Calculated properties

- Ge8SSe5Te2 (space group Pm), gallium substitutional on germanium (Ga_Ge) (site 6 of 8), on 1 of 16 sublattice sites: HSE06 computed maximum gap around the Fermi energy 1.037 eV, computed energy gap between occupied and unoccupied states 0.000 eV
- Hf2MnRh, (110) thin film, slab thickness of about 9 Å: r2SCAN DOS within ~0.2 eV of EF 0.616 states/eV per atom, spin polarization ratio near the Fermi energy -45.42 %, largest local magnetic moment (spin contribution) 3.338 μ_B
- MgYAl4 (space group P-3m1), Sn substituting for Mg, 1 in 6: TM substitution energy 0.1 eV
- CuAg2O (space group C2/m): PBEsol longitudinal sound velocity vl (polycrystalline) 4.337 km/s, speed of sound (shear waves, polycrystal) 1.926 km/s, elastic Debye temperature θD 272.9 K
- avogadrite (KBF4), (1 0 0) facet, 4.3 Å thin film: PBEsol surface energy 0.1 J m⁻²
- Ta4Ga2N(1 0 0) surface (space group Pbam), 10.8 Å thin film: r2SCAN DOS within ~0.2 eV of EF 0.564 states/eV per atom
- HfIn2 (space group I41/amd): r2SCAN ΔHf -0.2 eV per atom
- Ti4Ta4W3 (space group C2/m): PBEsol (remark: without LO-TO splitting) highest Γ-point phonon frequency 237 cm-1